When the band of the scissor of NH2 bonded to N and Ru (one mode per cell) at the reacting site after the step O-Ru(EtCp)* + N2H4 → O-Ru(NHNH2)* + EtCpH (earlier: Ru(EtCp)(dmpd) binds at O-H and loses dmpd as Hdmpd; dmpd = 2,4-dimethylpentadienyl) on OH-terminated α-cristobalite SiO2(101) with 4.9 single Si-OH groups per nm² (supercell cross-section 1.6 nm²) is calculated with r²SCAN+rVV10 (remark: such values missed their lab check in r2SCAN+rVV10; the product may have lower forms), the ω_harm is 1629 cm-1 and the harmonic band position after H → D exchange is 1208 cm-1.